First-principles data

Within r2SCAN, the neutral Mo$_\text{Ta}$ defect (site 3 of 3) in tetragonal Mo$_{3}$Ta$_{5}$ (P4/mmm) (32 atoms/cell) is found to have a greatest distance moved by any host atom of 0.029 Å.
Within r2SCAN, the neutral Pt$_\text{i}$ defect in tetragonal Sn$_{3}$ZnPt$_{4}$Ca$_{2}$ (P$\bar{4}$m2) (30 atoms/cell) is found to have a greatest distance moved by any host atom of 1.289 Å.
Within r2SCAN+D3(BJ), a neutral Ca interstitial in CaPS3 (R-3) (40-atom cell) is found to have a greatest distance moved by any host atom of 0.378 Å.
Within r2SCAN, a neutral Li interstitial in Mn2CrGeS6 (R3) (30-atom cell) is found to have a greatest distance moved by any host atom of 0.163 Å.
Within r2SCAN, the neutral B$_\text{i}$ defect in tetragonal Zn$_{4}$RhZr$_{5}$ (P4/mmm) (40 atoms/cell) is found to have a greatest distance moved by any host atom of 0.507 Å.
Within r2SCAN, the neutral O$_\text{i}$ defect in rhombohedral AlFe$_{3}$Y$_{2}$ (R$\bar{3}$m) (24 atoms/cell) is found to have a greatest distance moved by any host atom of 0.233 Å.
Within r2SCAN, a neutral Te interstitial in CdHg2SeTe2 (Imm2) (30-atom cell) is found to have a greatest distance moved by any host atom of 1.441 Å.
Within r2SCAN, the neutral Li$_\text{i}$ defect in monoclinic ZrSrGeO$_{5}$ (C2/c) (32 atoms/cell) is found to have a greatest distance moved by any host atom of 0.408 Å.